Compound & Symmetry & Case & Theory & Remark & Result & measured \\
\hline
NiAgIr6 & P4/mmm, #123 & with the lattice vectors of PtAgIr6 & PET-OMat-S (machine-learned potential) & - & stiffness matrix element C44 108.2 GPa; isotropic Poisson ratio (VRH) 0.311; polycrystalline longitudinal sound velocity 4.366 km/s; polycrystalline transverse sound velocity 2.287 km/s; elastic-constant Debye temperature TD 309.1 K & - \\
BaSrSbBr & R3m, #160 & - & SevenNet-0 (machine-learned potential) & - & stiffness matrix element C44 8.47 GPa; isotropic Poisson ratio (VRH) 0.330; polycrystalline longitudinal sound velocity 2.850 km/s; polycrystalline transverse sound velocity 1.437 km/s; elastic-constant Debye temperature TD 140.0 K & - \\
RaSnH6 & R-3 & - & PET-MAD-S 1.6+D3(BJ) (machine-learned potential) & - & stiffness matrix element C44 6.26 GPa; isotropic Poisson ratio (VRH) 0.265; polycrystalline longitudinal sound velocity 3.038 km/s; polycrystalline transverse sound velocity 1.718 km/s; elastic-constant Debye temperature TD 236.4 K & - \\
BaRh2Sb2 & I4/mmm & - & PET-MAD-S 1.6 (machine-learned potential) & - & stiffness matrix element C44 22.88 GPa; isotropic Poisson ratio (VRH) 0.329; polycrystalline longitudinal sound velocity 3.250 km/s; polycrystalline transverse sound velocity 1.641 km/s; elastic-constant Debye temperature TD 186.7 K & - \\
Mg3AlB8 & P6/mmm, #191 & - & PET-MAD-S 1.6 (machine-learned potential) & - & stiffness matrix element C44 71.31 GPa; isotropic Poisson ratio (VRH) 0.163; polycrystalline longitudinal sound velocity 10.07 km/s; polycrystalline transverse sound velocity 6.390 km/s; elastic-constant Debye temperature TD 1004 K & - \\
SrNi4O8 & R-3m, #166 & - & CHGNet 0.3.0 (machine-learned potential) & - & stiffness matrix element C44 7.70 GPa; isotropic Poisson ratio (VRH) 0.396; polycrystalline longitudinal sound velocity 3.754 km/s; polycrystalline transverse sound velocity 1.558 km/s; elastic-constant Debye temperature TD 222.9 K & - \\
EuMgBi2 & I4/mmm, #139 & - & SevenNet-0 (machine-learned potential) & - & stiffness matrix element C44 7.99 GPa; isotropic Poisson ratio (VRH) 0.309; polycrystalline longitudinal sound velocity 2.191 km/s; polycrystalline transverse sound velocity 1.152 km/s; elastic-constant Debye temperature TD 122.5 K & - \\
Y2Co2In & P4/mbm, #127 & - & GGA-PBEsol & - & stiffness matrix element C44 55.92 GPa; isotropic Poisson ratio (VRH) 0.306; polycrystalline longitudinal sound velocity 4.525 km/s; polycrystalline transverse sound velocity 2.392 km/s; elastic-constant Debye temperature TD 298.0 K & - \\
Sc4CSb2 & I4/mmm, #139 & - & PET-OMat-S (machine-learned potential) & - & stiffness matrix element C44 17.38 GPa; isotropic Poisson ratio (VRH) 0.299; polycrystalline longitudinal sound velocity 5.067 km/s; polycrystalline transverse sound velocity 2.713 km/s; elastic-constant Debye temperature TD 326.4 K & - \\
CoPd3Ni3 & R3m & - & SevenNet-0 (machine-learned potential) & - & stiffness matrix element C44 42.57 GPa; isotropic Poisson ratio (VRH) 0.363; polycrystalline longitudinal sound velocity 4.956 km/s; polycrystalline transverse sound velocity 2.297 km/s; elastic-constant Debye temperature TD 327.7 K & - \\
MgLaNi2Sb2 & P-3m1, #164 & - & PET-OMat-S (machine-learned potential) & - & stiffness matrix element C44 35.23 GPa; isotropic Poisson ratio (VRH) 0.301; polycrystalline longitudinal sound velocity 4.393 km/s; polycrystalline transverse sound velocity 2.343 km/s; elastic-constant Debye temperature TD 285.5 K & - \\
HfAgZn2 & Fm-3m & - & vdW-DF-cx & - & stiffness matrix element C44 66.45 GPa; isotropic Poisson ratio (VRH) 0.345; polycrystalline longitudinal sound velocity 3.898 km/s; polycrystalline transverse sound velocity 1.896 km/s; elastic-constant Debye temperature TD 251.7 K & - \\
VS2H & R3m, #160 & with the lattice vectors of NbS2H & LDA & doubtful: the result may have an error that comes from the set-up or the analysis & stiffness matrix element C44 16.67 GPa & - \\
HgScAu & P-62m, #189 & - & MACE-MPA-0 (machine-learned potential) & - & stiffness matrix element C44 24.97 GPa; isotropic Poisson ratio (VRH) 0.374; polycrystalline longitudinal sound velocity 2.968 km/s; polycrystalline transverse sound velocity 1.333 km/s; elastic-constant Debye temperature TD 163.2 K & - \\
CdS & P4_2/mnm, #136 & - & Stillinger-Weber (force field) & - & stiffness matrix element C44 32.01 GPa; isotropic Poisson ratio (VRH) 0.283 & CdS (hexagonal, P63mc): Poisson's ratio 0.38 (polycrystal, 293 K) \\
Sr2PtNiO6 & R-3, #148 & - & SevenNet-l3i5 (machine-learned potential) & - & stiffness matrix element C44 36.44 GPa; isotropic Poisson ratio (VRH) 0.388; polycrystalline longitudinal sound velocity 5.053 km/s; polycrystalline transverse sound velocity 2.161 km/s; elastic-constant Debye temperature TD 310.8 K & - \\